First-principles data

Cs2CrF5 [P4/mmm]; PET-OMat-S (machine-learned potential); bulk modulus 22 GPa
Al4SnC2Se [#187]; PET-OMat-S (machine-learned potential); bulk modulus 120 GPa
LaRuRhPt3 [Imma]; DFT (PBEsol); bulk modulus 204 GPa
Ta2SnTe4 [#44]; PET-OMat-S (machine-learned potential); bulk modulus 35 GPa
perovskite magnesium metagermanate [#62]; DFT (PBEsol); bulk modulus 201 GPa; vs experiment: bulk modulus = 229 GPa (perovskite)
Zn4SSe2Te [#115]; DFT (PBEsol); bulk modulus 64 GPa
Ir8Cu [#139]; r2SCAN meta-GGA; bulk modulus 341 GPa
Pt8Cu [#139]; DFT (PBEsol); bulk modulus 276 GPa
TiHfCr [#74]; r2SCAN meta-GGA; bulk modulus 140 GPa
Al4As3Sb [#121]; MACE-MPA-0+D3(BJ) (machine-learned potential); bulk modulus 80 GPa
Ti2MnIr2PdSn2 [P-4m2]; PET-OMat-S (machine-learned potential); bulk modulus 169 GPa
Mg2GdCu [I4/mmm], on the lattice of Mg2GdAg; HSE06 hybrid DFT; bulk modulus 36 GPa
RuCoSi [#129]; MACE-MPA-0 (machine-learned potential); bulk modulus 201 GPa
MgAs2 [Cmce], on the lattice of MgP2; DFT (PBEsol); bulk modulus 107 GPa
Mn3Fe7Co2Pd2 [#99]; SevenNet-l3i5 (machine-learned potential); bulk modulus 248 GPa
TaNbN2 [#44]; PET-MAD-S 1.6 (machine-learned potential); bulk modulus 274 GPa
YCo2NiGa4 [R-3m]; DFT (PBEsol); bulk modulus 124 GPa
NbTi6Mo [P4/mmm]; SevenNet-l3i5 (machine-learned potential); bulk modulus 137 GPa
Ba2IrZnS6 [#225]; r2SCAN meta-GGA; bulk modulus 72 GPa
VWAs2 [Pmc21]; r2SCAN meta-GGA; bulk modulus 168 GPa
Ti4FeAl2O [#164]; SevenNet-l3i5 (machine-learned potential); bulk modulus 103 GPa
Hg3Mg3SSe5 [#156]; DFT (PBEsol); bulk modulus 50 GPa
CaPdGe [#14], lattice fixed to that of CaPdSi; r2SCAN meta-GGA; bulk modulus 82 GPa
Sc4TaTiCo6 [#139]; DFT (PBEsol); bulk modulus 137 GPa